DFT results

Formula	Space group	System	Functional	VBM depth below vacuum [eV]
chalcopyrite AgGaS2	I-42d	(101) surface, ending in S over Ga, from the bulk band edges	DFT-r2SCAN	6.14
CoP2	P21/c	(010) surface, ending in P over Co, from the bulk band edges	DFT-r2SCAN	5.63
NiPdF6(0001)	R-3	terminated by a half layer of Ni, with 3 F beneath, from the bulk band edges	DFT-HSE06	11.37
GaAl4P5(1 5 2)	Imm2	GaAl4P5-terminated, with GaAl4P5 beneath, from the bulk band edges	DFT-HSE06	6.12
AgPtGaO4	Imma	(101) surface, ending in half a plane of Ga over Ag, from the bulk band edges	DFT-HSE06	5.71
CaSnTeO6	P-31c	(0001) surface, ending in half a plane of Ca over 3 O, from the bulk band edges	DFT-r2SCAN	5.89
YIn(BO3)2(01-12)	R-3	terminated by a half layer of O, with a half layer of B2O2, a half layer of O and YIn beneath, from the bulk band edges	DFT-r2SCAN	7.92
Sr3In(BO3)3(11-20)	R-3	SrO-terminated, with Sr beneath, from the bulk band edges	DFT-r2SCAN	4.37